First-principles data

| formula | space group | experiment | functional | formation energy [eV/atom] |
|---|---|---|---|---|
| MnS2 | P21/m | MnS2 (hauserite, Pa-3): formation enthalpy -223.8 kJ/mol, or -0.7732 eV/atom (298.15 K) | r²SCAN+rVV10 | -0.80 |
| tetragonal K2 O6 U1 W1 | I4/mmm, No. 139 | - | r²SCAN+U | -2.69 |
| orthorhombic Nb1 Pt2 Sn2 Y1 | Pmn2_1, No. 31 | - | r²SCAN | -0.94 |
| orthorhombic Ru4 Si3 | Pnma, No. 62 | - | r²SCAN | -0.56 |
| NiAl2GeO6 | R3 | - | r²SCAN+U | -2.51 |
| monoclinic Hg1 I8 In2 | C2/m, No. 12 | - | r²SCAN+rVV10 | -0.50 |
| tetragonal Pd2 Rh1 Sn1 | P4/mmm, No. 123 | - | r²SCAN | -0.36 |
| orthorhombic Cl2 F1 N1 Nd2 | Ibam, No. 72 | - | r²SCAN | -2.82 |